Simulation summary

compound, space group, system, method, result
ZnO, -, Zn-site Al adjacent to Zn-site Cu (AlZn–CuZn), PBE0, (0/+1) thermodynamic transition level above the valence band edge 2.66 eV
Lu0.2In1.8Si2O7, C2/m, random alloy, HSE06, theoretical band gap 4.85 eV